Simulation summary

[AM05] BiNaTe2 (I4_1/amd): enthalpy of formation = -0.5 eV/atom